DFT results

| Formula | System | Functional | Result |
|---|---|---|---|
| third transition state in the aqueous cleavage of the Si-O bond of SiH2(OSiH3)-OSiH3 (a cluster model of hydrogen silsesquioxane) by H3PO4 | 3 further explicit waters, etchant at 1 mol/L, associative path; at this point: Si-O breaks | B3LYP-D4/C-PCM | Si–O_LG distance (LG: leaving group) 2.364 Å; magnitude of the unstable-mode frequency 44 cm^-1 |
| second activated complex formed as H3PO4 splits the silicon–oxygen bond of Si(OSiH3)3-OSiH3 (a cluster mimicking SiO2) in aqueous solution | 3 further explicit waters, etchant at 1 mol/L, associative path; at this point: H transfer | B3LYP-D4/C-PCM | Si–O_LG distance (LG: leaving group) 1.888 Å; magnitude of the unstable-mode frequency 354 cm^-1 |
| second transition state in the aqueous cleavage of the Si-O bond of Si(OH)3-OB(OH)3⁻ (a cluster model of borosilicate glass) by H3PO4 | 3 further explicit waters, etchant at 1 mol/L, associative path; at this point: H transfer | B3LYP-D4/C-PCM | Si–O_LG distance (LG: leaving group) 1.728 Å; magnitude of the unstable-mode frequency 539 cm^-1 |
| the third transition state in the aqueous cleavage of the Si-O bond of Si(OH)2F-OSiH3 (a cluster model of SiO2) by H3PO4 with H3O⁺ | 3 further explicit waters, etchant at 1 mol/L, its parts already together, associative path; at this point: Si-O breaks | B3LYP-D4/C-PCM | Si–O_LG distance (LG: leaving group) 2.265 Å; magnitude of the unstable-mode frequency 122 cm^-1 |
| the third intermediate in the aqueous cleavage of the Si-O bond of SiF3-OSi(NH2)3 (a cluster model of silicon oxynitride) by HF2⁻ | 3 further explicit waters, etchant at 1 mol/L, associative path; at this point: adduct | B3LYP-D4/C-PCM | Si–O_LG distance (LG: leaving group) 1.719 Å |
| second transition state in the aqueous cleavage of the Si-O bond of Si(OPO(OH)2)(OSiH3)2-OSiH3 (a cluster model of SiO2) by F⁻ | 3 further explicit waters, etchant at 1 mol/L, associative path; at this point: Si-O breaks and H transfer | B3LYP-D4/C-PCM | Si–O_LG distance (LG: leaving group) 1.933 Å; magnitude of the unstable-mode frequency 356 cm^-1 |
| gaseous SiOI2⁺ | doublet, cation of: diiodooxosilicon | ωB97X-D3(BJ) | silicon–oxygen distance 1.612 Å; center-to-ligand Si-I separation 2.300 Å; ∠I–Si–I 131 °; angle between the Si–I and Si–O bonds 114 ° |
| TS1 (aqueous Si–O cleavage by OH⁻, Si(OH)3-OSiH3 cluster model of SiO2) | 2 further explicit waters, etchant at 1 mol/L, associative path; at this point: Si-O forms | B3LYP-D4/C-PCM | Si–O_LG distance (LG: leaving group) 1.670 Å; magnitude of the unstable-mode frequency 195 cm^-1; interatomic distance r(Si-O) for the developing bond 2.368 Å; forming bond–leaving group bond angle 177 ° |
| the first intermediate in the aqueous cleavage of the Si-O bond of Si(OH)F2-OH by HF with H3O⁺ | 3 further explicit waters, etchant at 1 mol/L, its parts already together, associative path; at this point: adduct | B3LYP-D4/C-PCM | Si–O_LG distance (LG: leaving group) 1.688 Å |
| intermediate in the aqueous cleavage of the Si-O bond of Si(OH)2-O in the ring Si(OH)2O(SiH2O)2 (a cluster model of strained SiO2) by HF | 3 further explicit waters, etchant at 1 mol/L, associative path; at this point: adduct | B3LYP-D4/C-PCM | Si–O_LG distance (LG: leaving group) 1.794 Å; Si–F bond distance (new bond) 1.733 Å; angle between the newly bound group and the leaving group at the reaction center 176 ° |
| third transition state in the aqueous cleavage of the Si-O bond of SiF3-OSi(OH)3 (a cluster model of SiO2) by water (helped by HF) | 3 further explicit waters, etchant at 1 mol/L, associative path; at this point: H transfer | B3LYP-D4/C-PCM | Si–O_LG distance (LG: leaving group) 1.829 Å; magnitude of the unstable-mode frequency 342 cm^-1 |
| first transition state in the aqueous cleavage of the Si-O bond of Si(OPO(OH)2)(OSiH3)2-OSiH3 (a cluster model of SiO2) by acid hydrolysis with H3O⁺ | 3 further explicit waters, etchant at 1 mol/L, associative path; at this point: Si-O forms | B3LYP-D4/C-PCM | Si–O_LG distance (LG: leaving group) 1.618 Å; magnitude of the unstable-mode frequency 85 cm^-1; interatomic distance r(Si-O) for the developing bond 2.203 Å; forming bond–leaving group bond angle 83 ° |
| first intermediate in the aqueous cleavage of the Si-O bond of Si(OH)3-OSiH3 (a cluster model of SiO2) by water | 3 further explicit waters, in pure water, associative path; at this point: adduct | B3LYP-D4/C-PCM | Si–O_LG distance (LG: leaving group) 1.696 Å |
| third transition state for Si–O bond cleavage in Si(OSiH3)F2-OSiH3 (SiO2 cluster model) by H2SO4 in water | 3 further explicit waters, etchant at 1 mol/L, its parts already together, associative path; at this point: Si-O breaks and H transfer | B3LYP-D4/C-PCM | Si–O_LG distance (LG: leaving group) 2.048 Å; magnitude of the unstable-mode frequency 381 cm^-1 |
| second activated complex formed as H3PO4 splits the silicon–oxygen bond of Si(OSiH3)2(OH)-OH (a cluster mimicking SiO2) in aqueous solution | 3 further explicit waters, etchant at 1 mol/L, associative path; at this point: H transfer | B3LYP-D4/C-PCM | Si–O_LG distance (LG: leaving group) 1.700 Å; magnitude of the unstable-mode frequency 321 cm^-1 |
| second intermediate in the aqueous cleavage of the Si-O bond of Si(OSiH3)(OH)2-OSiH3 (a cluster model of SiO2) by acid hydrolysis with H3O⁺ | 3 further explicit waters, etchant at 1 mol/L, associative path; at this point: adduct | B3LYP-D4/C-PCM | Si–O_LG distance (LG: leaving group) 1.934 Å |
| transition state in the aqueous cleavage of the Si-O bond of Si(OSiH3)2(SiH3)-OSiH3 (a cluster model of silicon's native oxide) by water (helped by H3PO4) | 3 further explicit waters, etchant at 1 mol/L, direct path with no adduct; at this point: Si-O forms, Si-O breaks and 3 H transfers | B3LYP-D4/C-PCM | Si–O_LG distance (LG: leaving group) 1.882 Å; magnitude of the unstable-mode frequency 296 cm^-1; interatomic distance r(Si-O) for the developing bond 1.959 Å; forming bond–leaving group bond angle 177 ° |
| second transition state in the aqueous cleavage of the Si-O bond of Si(NHSiH3)(OSiH3)(OH)-OSiH3 (a cluster model of silicon oxynitride) by water | 3 further explicit waters, in pure water, associative path; at this point: H transfer | B3LYP-D4/C-PCM | Si–O_LG distance (LG: leaving group) 1.775 Å; magnitude of the unstable-mode frequency 510 cm^-1 |
| the first intermediate in the aqueous cleavage of the Si-O bond of Si(OH)2F-OSi(OH)3 (a cluster model of SiO2) by water (helped by H2SO4) | 3 further explicit waters, etchant at 1 mol/L, its parts already together, associative path; at this point: adduct | B3LYP-D4/C-PCM | Si–O_LG distance (LG: leaving group) 1.650 Å |
| first transition state in the aqueous cleavage of the Si-O bond of Si(OSiH3)2(NH2)-OSiH3 (a cluster model of silicon oxynitride) by water | 3 further explicit waters, in pure water, associative path; at this point: Si-O forms and 3 H transfers | B3LYP-D4/C-PCM | Si–O_LG distance (LG: leaving group) 1.760 Å; magnitude of the unstable-mode frequency 676 cm^-1; interatomic distance r(Si-O) for the developing bond 1.820 Å; forming bond–leaving group bond angle 177 ° |
| intermediate in the aqueous cleavage of the Si-O bond of Si(CH3)3-OSi(OH)3 (a cluster model of a silylated oxide or low-k film) by H2O2 (keeping its O-O bond) | 3 further explicit waters, etchant at 1 mol/L, associative path; at this point: adduct | B3LYP-D4/C-PCM | Si–O_LG distance (LG: leaving group) 1.889 Å |
| second intermediate in the aqueous cleavage of the Si-O bond of SiF3-OB(OH)2 (a cluster model of borosilicate glass) by water | 3 further explicit waters, in pure water, associative path; at this point: adduct | B3LYP-D4/C-PCM | Si–O_LG distance (LG: leaving group) 1.659 Å |
| intermediate in the aqueous cleavage of the Si-O bond of Si(OSiH3)2(CH3)-OSiH3 (a cluster model of a low-k organosilicate) by water (helped by H3PO4) | 3 further explicit waters, etchant at 1 mol/L, associative path; at this point: adduct | B3LYP-D4/C-PCM | Si–O_LG distance (LG: leaving group) 1.983 Å |
| the first intermediate in the aqueous cleavage of the Si-O bond of Si(OH)2F-OH by H3PO4 | 3 further explicit waters, etchant at 1 mol/L, associative path; at this point: adduct | B3LYP-D4/C-PCM | Si–O_LG distance (LG: leaving group) 1.683 Å |